Computed values

## Cu3Ge (P-6m2)
PBEsol+D3 results
density of states N(E) averaged over approximately EF ± 0.2 eV: 0.312 states/eV per atom

## Rh2LaB2C (I4/mmm, No. 139)
DFT (r2SCAN) results
density of states N(E) averaged over approximately EF ± 0.2 eV: 0.344 states/eV per atom

## ordered Hf0.5Ti0.5Si (P21/m, No. 11)
DFT (LDA) results
density of states N(E) averaged over approximately EF ± 0.2 eV: 0.269 states/eV per atom

## Ni3PdGe2Si2 (Pm, No. 6)
AM05 results
density of states N(E) averaged over approximately EF ± 0.2 eV: 0.300 states/eV per atom

## Au4C3 (R-3m, No. 166)
DFT-PBE results
density of states N(E) averaged over approximately EF ± 0.2 eV: 0.436 states/eV per atom

## Al4Ru3 (Cm, No. 8)
DFT (r2SCAN) results
density of states N(E) averaged over approximately EF ± 0.2 eV: 0.525 states/eV per atom

## PdCoFe2 (P4/mmm, No. 123)
DFT (r2SCAN) results
density of states N(E) averaged over approximately EF ± 0.2 eV: 0.801 states/eV per atom
average Fermi velocity: 4.097 10⁵ m/s
spin polarization around the Fermi energy: -67.42 %
largest atomic spin magnetic moment: 3.016 μ_B

## AuPt2 (P-3m1, No. 164), in the Pt2Pd lattice
DFT-PBE results
density of states N(E) averaged over approximately EF ± 0.2 eV: 1.163 states/eV per atom
average Fermi velocity: 4.148 10⁵ m/s

## Hg2AsBr (P3m1, No. 156), in the Hg2AsCl lattice
PBE+D3(BJ) results
density of states N(E) averaged over approximately EF ± 0.2 eV: 0.141 states/eV per atom

## SnCdSTe (P4/mmm, No. 123)
DFT (r2SCAN) results
density of states N(E) averaged over approximately EF ± 0.2 eV: 0.149 states/eV per atom

## NbHfCl6 (Fm-3m, No. 225)
SCAN results
density of states N(E) averaged over approximately EF ± 0.2 eV: 0.692 states/eV per atom

## TaWCo6 (P4/mmm), -2.4% biaxial strain in the (001) plane
DFT-PBE results
density of states N(E) averaged over approximately EF ± 0.2 eV: 0.912 states/eV per atom